We ran HISS on near-interfacial O_i defect in an a-Al2O3/a-In3GaZn2O8 stack (2.7 Å into the amorphous In3GaZn2O8 from interface 1, bonded to 1 In + 1 O + 1 Zn at charge +1, bonded to 2 Ga + 1 In at charge -2) (remark: one site in one model; the defect moves or rebonds away from this site; not converged with the cell's size; its depth differs with its charge; the same calculation in HSE06 missed its lab check) and found that its +1/0 trap level above the valence band edge of amorphous In3GaZn2O8 is 1.86 eV.

We ran HISS on C-on-O substitutional defect near the amorphous HfO2/amorphous In3GaZn2O8 heterointerface (distance from interface 1 into the amorphous In3GaZn2O8: 2.5 Å) (remark: one site in one model; one charge is only metastable; includes a wider rearrangement of the stack; its depth differs with its charge; the same calculation in HSE06 missed its lab check) and found that its +2/+1 trap level above the valence band edge of amorphous In3GaZn2O8 is 4.21 eV.